Simulation summary

* orthorhombic F5GaZn [Immm]: HSE06 theoretical bandgap 6.56 eV
* Na6SnCl8 [Fm-3m]: HSE06 theoretical bandgap 4.33 eV
* triclinic C8H6F3N5O2 [P-1]: HSE06 theoretical bandgap 4.33 eV
* triclinic C17H20O3 [P-1]: HSE06 theoretical bandgap 4.20 eV
* orthorhombic Co2Pd2Pt [Immm]: r2SCAN theoretical bandgap 0.00 eV
* hexagonal IKO6Sb4 [P6/mmm]: HSE06 theoretical bandgap 3.36 eV
* monoclinic N2S3Y4 [C2/c]: HSE06 theoretical bandgap 2.57 eV
* monoclinic In2Y2Zn [C2/m]: r2SCAN theoretical bandgap 0.00 eV